Computed values

Crystal; Space group; System; Functional; Remark; Result
gas-phase dissociation nPrOH⁺ → nPr + OH⁺; -; parent molecule: 1-propanol; ωB97M-V//ωB97X-D3(BJ); not checked against measurements; D(0 K) 7.21 eV
the Al-terminated θ-CuAl2(110) / 4 atomic planes of bcc Ta(110) / Al-terminated θ-CuAl2(110) junction; -; listed from the bottom up, matched at 4:10:4 surface cells, strained by up to 1.8%, each crystal's close-packed rows turned from the last one's by 3° then 3°; DFT (r2SCAN); "an idealized interface; a layer is distorted or partly rebuilt; a lower structure may exist"; "interlayer spacing (between the lower CuAl2 and the Ta) 1.86 Å; min. interfacial d(Al-Ta) (bottom CuAl2 to Ta layer) 2.59 Å; min. interfacial d(Cu-Ta) (bottom CuAl2 to Ta layer) 2.79 Å"
the gas-phase reaction HfCl3(OSiMe3) → HfCl3 + OSiMe3; -; -; PBE0-D3(BJ); not checked against measurements; "DH_298 (bond dissociation enthalpy) 572.1 kJ mol⁻¹; ΔrS(298 K, 1 bar) 179 J/(mol K)"
MoO2Cl2/SiH(CH3)3 thermal ALD process for Mo on Mo(110); -; doses: 10 Pa for 2 s then 100 Pa for 10 s, with 5 s purges; a mean-field microkinetic model on r²SCAN+rVV10//rev-vdW-DF2 (worse than guessing on published processes); "this model missed its lab check; some by-products' volatility is assumed; saturation is unsure, as dense layers rebuild the surface; no growth of Mo, with solid SiO2 favoured; that may be false, as this functional puts deposition too far uphill"; net GPC (Mo, 400 °C) 0.00 atoms/nm²
clean Ru(0001); -; "C atom (bonded to 3 H and Si; C-Si 1.86 Å; one of 2 alike) of intact adsorbed SiHMe3, coverage 0.99 per nm²"; r²SCAN ΔSCF on r²SCAN+rVV10 geometries; "its lab check passed, but had no case like this; at best metastable, as a reacted form is lower"; binding energy of the C 1s photoemission line (zero at the Fermi level, calibrated using one measured line) 283.94 eV
SiBr2I2(ads) → SiBrI2(ads) + Br(ads) on Si-terminated NbSi2(10-12); -; -; harmonic transition-state theory on optB88-vdW//rev-vdW-DF2; "the same calculation in rev-vdW-DF2 missed its lab check on barriers; further bonds break past the saddle"; "log₁₀ of the forward rate constant kf (s⁻¹) at 200 °C 12.0; log₁₀ of the forward rate constant kf (s⁻¹) at 300 °C 12.1; log₁₀ of the forward rate constant kf (s⁻¹) at 400 °C 12.2; common logarithm of the rate constant of the back reaction in s⁻¹ per site, at 300 °C and unit coverages -1.0; log10 γ at 300 °C, γ = reaction probability per gas-surface collision 0.0"
one Ga atom on a free-standing octahedral (1T) PtS2 monolayer missing one S atom from its upper face; -; where it lands from below; r²SCAN+rVV10; -; "Bader charge of Ga 0.65 e; Hirshfeld spin moment of Ga 0.00 μB; net magnetic moment (spin) 1 μB; nearest-neighbor Ga–S distance 2.64 Å; nearest-neighbor Ga–Pt distance 2.95 Å"
aqueous [Cu(OH)(H2O)4]⁺; -; square pyramidal, doublet; B3LYP-D4/C-PCM with 12 explicit outer waters; -; "average Cu–O(hydroxide) bond length 1.920 Å; mean Cu–O(H2O) bond length 2.109 Å; number of H-bonds donated to outer-shell waters 8; no. of H-bonds accepted from outer H₂O 4"
diamond cubic silicon; #227; interstitial vanadium, charge +2, spin 3/2, about Td symmetry, nucleus: Si with 4 Si at 2.34 to 2.35 Å, 4.82 Å from the atom with the most spin, mean of 4 alike; r²SCAN on HSE06 geometries; -; net unpaired spin inside the atomic Voronoi polyhedron 0.017 electrons
amorphous ZrO2 sandwiched between TiN(001) electrodes, with extra oxygen at an areal density of 5.2 atoms/nm²; -; interface 1; DFT (PBEsol); "one small model of the interface; the same calculation in HSE06 failed its lab check on electron barriers"; p-type Schottky barrier height (Fermi level to oxide VBM) 1.93 eV
alpha-quartz silica; -; S_O–V_O pair, in the lowest form on its migration path; DFT (r2SCAN); "a rival form or path lies close; not checked against measurements"; relaxation volume in charge state 0 9.9 Å³
Hf0.5Zr0.5O2 in the tetragonal P42/nmc structure with Ga replacing 6.25% of the cations, charge-balanced by vacancies on 1.56% of the O sites; -; clamped to the polar phase's (111) plane at -2% biaxial strain, in its own lowest orientation, one quasi-random Hf15Zr15Ga2O63 cell; r²SCAN+rVV10; "this method missed its lab check; the monoclinic phase is strongly distorted; the tetragonal cell is distorted, and is tetragonal only on average"; E_rel (reference: monoclinic film) -23.3 meV per formula unit
bare monoclinic HfO2(-111); -; etch step CH2F2(g) → CH2F (on 1 Hf and 1 O) + F (on 1 Hf) (CH2F2 breaking its C-F bond), 1.31 nm² cell; rev-vdW-DF2//r²SCAN+rVV10; not checked against measurements; "activation energy from the adsorbed state 1.17 eV; transition-state energy relative to the separated reactants 0.52 eV; reverse reaction barrier 2.52 eV; effective barrier, defined as the largest rise from any state to a later state 1.17 eV"
unsupported (111) nanosheet comprising 5 cationic layers of orthorhombic Pca21-ZrO2; -; polar axis c, with 1 HF taken up on each face per 46 Å² cell; r²SCAN on r²SCAN+rVV10 geometries; "not checked against measurements; it may have no barrier to the lower form; sensitive to the arrangement of H; only metastable"; E_vac at the face with positive polarisation charge referenced to E_vac at the face with negative polarisation charge -1.49 eV
gas-phase ionizing electron–MnOBr2 collision yielding Br + MnOBr⁺ + 2e with the ion in a rearranged structure; -; -; r²SCAN-D4//ωB97X-D3(BJ); not checked against measurements; thermochemical threshold at 0 K 12.72 eV
aluminum; #225; Fe_Al at the 1/2⟨110⟩ edge dislocation, Burgers vector 1/2⟨110⟩, line along ⟨112⟩, glide plane (111), one defect per 9.8 Å of line; r²SCAN on PBEsol geometries; "this method missed its lab check; relaxed with another moment than this method's"; dislocation binding energy Eb (Eb > 0 means attraction) 0.19 eV
•N≡Ga2Al center near the Si3N4 interface with polar Al0.25Ga0.75N surfaces; -; 1.0 Å into the Al0.25Ga0.75N from interface 2, the N face, (000-1), of Al0.25Ga0.75N against Si3N4, Fermi level at the VBM of Al0.25Ga0.75N, against H2 molecules; HISS; "one site in one model; a nearby site is lower; a lower state of another sort isn't counted; not checked against measurements"; defect formation energy at charge 0, measured from the H-passivated configuration of the site 2.08 eV
decomposition of the OH adsorbate to H and O adatoms on platinum (111); -; -; harmonic transition-state theory on r²SCAN+rVV10//rev-vdW-DF2; the same calculation in rev-vdW-DF2 missed its lab check on barriers; "log₁₀ of the forward rate constant kf (s⁻¹) at 200 °C 3.2; log₁₀ of the forward rate constant kf (s⁻¹) at 300 °C 4.9; log₁₀ of the forward rate constant kf (s⁻¹) at 400 °C 6.1; common logarithm of the rate constant of the back reaction in s⁻¹ per site, at 300 °C and unit coverages 2.6"
gas-phase dissociative ionization e⁻ + CH2=CHCN → C2H3⁺ + CN + 2 e⁻; -; parent molecule: acrylonitrile; B2GP-PLYP-D3(BJ)//ωB97X-D3(BJ); this method's mean absolute error is over its lab check's limit; thermochemical threshold at 0 K 14.40 eV
amorphous InGaZnO4 generated with a cooling rate of 270 K/ps; -; "In atom (bonded to 5 O; 3.22 Å from the defect) at an O vacancy holding one H (charge -1; as H on metal; the missing O was bonded to 2 In and 1 Ga; nearest metals Zn at 1.5 Å, In at 1.9 Å, Zn at 2.1 Å, Zn at 2.6 Å and Ga at 3.0 Å)"; LAK on r²SCAN geometries; "such values missed their lab check, which had only other elements; a learned potential made the glass; metals trap two of the electrons, and in HSE06 such forms are almost never as stable as charge +1; includes a lasting rearrangement of the glass"; ¹¹⁵In C_Q 171 MHz
amorphous HfSiO4; -; reaction Hf-O + HCl → Hf-Cl + H-O of one molecule with one Hf-O bond, at one 2.11 Å bond picked as typical, with the attacked Hf bonded to 6 O, and the leaving O to 1 Si and 2 Hf at angles of 92° and 135° to the bond; r²SCAN+rVV10; "this method missed its lab check on reaction energies; a learned potential made the glass; other bonds change too; the search is unsure in glasses with a metal; the attacked bond doesn't fully break"; product-state energy with the free molecule plus empty glass as the zero of energy (negative = more stable) 0.75 eV
c-boron nitride; -; Ni_i center, charge +2, 2 unpaired electrons, no free-carrier scattering, 1e20 defects/cm³; HSE06 (partly with r²SCAN force constants) + T-matrix and Boltzmann transport; "the same calculation in r2SCAN missed its lab check on dopants that give free carriers; the defect's scattering is probably a little low; leaves out scattering by the defect's spin or reorientation"; "phononic thermal conductivity kph at 200 K 432 W m⁻¹ K⁻¹; phononic thermal conductivity kph at 400 K 240 W m⁻¹ K⁻¹; phononic thermal conductivity kph at 600 K 213 W m⁻¹ K⁻¹"
clean TiN(100) vs. amorphous Si3N4 (4.3 NH2/nm², 4.3 NH/nm²); -; "initial uptake of bis(ethylcyclopentadienyl)ruthenium after the inhibitor pivalic acid (100 Pa; a full layer wherever it stays), precursor at 10 Pa"; transition-state theory on rev-vdW-DF2//r²SCAN+rVV10 (no better than guessing on published processes); "this method missed its lab check on sticking probabilities; first steps on ideal surfaces, not a film's selectivity; one patch of a glass that a learned potential made; the limits are for a further step that takes 1 s or no time; the slab has a lower form; this approach missed its lab check on selectivity; uptake on Si3N4 may be too low; uptake on TiN(100) may be too low"; "lower limit of log10(uptake rate on TiN(100) / uptake rate on Si3N4) at 150 °C 71.7; lower limit of log10(uptake rate on TiN(100) / uptake rate on Si3N4) at 250 °C 58.1; lower limit of log10(uptake rate on TiN(100) / uptake rate on Si3N4) at 350 °C 48.9; upper limit of the base-10 logarithm of the uptake rate on TiN(100) relative to Si3N4 at 150 °C 79.3; upper limit of the base-10 logarithm of the uptake rate on TiN(100) relative to Si3N4 at 250 °C 64.2; upper limit of the base-10 logarithm of the uptake rate on TiN(100) relative to Si3N4 at 350 °C 54.0"
β-Si3N4(0001) with 6.0 OH and 6.0 NH per nm²; -; "reaction O-H* + Ru(EtCp)2 → O-Ru(EtCp)* + EtCpH (Ru(EtCp)2 = bis(ethylcyclopentadienyl)ruthenium) at a full inhibitor layer of bis(dimethylamino)dimethylsilane (bound by SiMe2(NMe2)2 + H* → SiC4H12N* + C2H7N; 2.0 per nm²), less one molecule per cell,, 1.50 nm² cell, gas at 10 Pa"; transition-state theory on ωB97M-V//r²SCAN+rVV10; "not checked against measurements; from a constrained structure, not a true saddle; the slab has a lower form; with estimated vibrations"; "Arrhenius activation energy of the reaction from the adsorbed state at 250 °C 1.72 eV; base-10 logarithm of the unimolecular rate constant from the adsorbed state in s⁻¹ at 250 °C -3.4; log10 of the backward rate constant (s⁻¹) at 250 °C 12.6; log10 γ (γ = reaction probability per collision) at 250 °C -17.6"